Calculated properties

r²SCAN-D4//ωB97X-D3(BJ) gives the metathesis reaction GeH4 + Al(CH3)3 → GeH3CH3 + AlH(CH3)2 in the gas phase (remark: not checked against measurements) an enthalpic barrier at 298 K from infinitely separated reactants along the singlet reaction path of 99.0 kJ mol⁻¹.
harmonic transition-state theory on optB88-vdW//rev-vdW-DF2 predicts that RuH(PF2)(PF3)(ads) → RuH(PF2)(ads) + PF3(ads) on Ru(0001) (remark: the same calculation in rev-vdW-DF2 missed its lab check on barriers; an earlier saddle may be higher) has a log10(k_1/s⁻¹), forward step, T = 200 °C of 8.3, a log10(k_1/s⁻¹), forward step, T = 300 °C of 9.1, a log10(k_1/s⁻¹), forward step, T = 400 °C of 9.7 and a log10 of the reverse reaction rate per site in s⁻¹ at unit coverages and 300 °C of 7.4.
r²SCAN-D4//ωB97X-D3(BJ) gives the gas-phase dissociative electron attachment e⁻ + MoO2(OiPr) → MoO2⁻ + OiPr (remark: not checked against measurements) a thermodynamic threshold energy at 0 K of 2.52 eV.
r²SCAN+rVV10 predicts that lanthanum-doped wurtzite AlN (16.7% of cation sites) (ε = -3% (biaxial), (0001) film, Al40La8N48 SQS supercell, collective wurtzite-to-wurtzite inversion via the layered-hexagonal geometry) has an average anion displacement relative to the cations of 1.337 Å and an effective charge per anion over the polarization reversal path of -2.89 e.